La2CuZnSi2 (P-6m2, #187), neutral La monovacancy, 24 atoms/cell by optB88-vdW => DOS within ~0.4 eV of E_F 0.563 states/eV per atom
Sr2TiTaO6 (Fm-3m), La substituting for Sr, 1 in 8 by HSE06 => DOS within ~0.4 eV of E_F 0.198 states/eV per atom